C9H17B10NO (space group P-1) / r²SCAN+rVV10 / average volume per atom 9.2 Å3/atom